Task: estimate the r2SCAN+D3(BJ) result for C18H8N4O2 [C2/m, No. 12] (+1% uniaxial strain along [100]).
Answer: longest distance from N to its first shell of neighbours 1.359 Å and mean transverse strain -0.338 %

Task: estimate the PET-OMat-S (machine-learned potential) result for YB6 (yttrium hexaboride) [Pm-3m, No. 221] (+1% biaxial strain in the (110) plane).
Answer: energy relative to the unstrained cell 1.635 meV/atom and mean in-plane stress, positive in tension 2.654 GPa

Task: estimate the DFT-LDA result for O [P42/mnm].
Answer: net moment 1.00 μB/atom

Task: estimate the GGA-PBEsol result for ScWN3 [R3c, No. 161] (remark: without LO-TO splitting).
Answer: top optical phonon 947 cm-1